First-principles data

formula & case & method & remark & surface stress along the cell's 7.26 Å edge (positive if tensile) [N/m] & surface stress perpendicular to the cell's 7.26 Å edge (positive if tensile) [N/m] & magnitude of the shear surface stress along the cell's 7.26 Å edge [N/m] \\
\hline
isolated slab with 5 metal-atom layers built from bulk P21/c HfO2 in the (111) orientation & HCl adsorbed on both faces, 3 per 49 Å² on each & r²SCAN+rVV10 & not checked against measurements & -1.12 & -1.94 & 1.04 \\